Simulation summary

compound & space group & method & heat of formation [eV atom⁻¹] \\
\hline
Ti3C2N & Immm & r²SCAN & -1.32 \\
CsIn4As3Se2 & P42/mmc & r2SCAN+rVV10 & -0.66 \\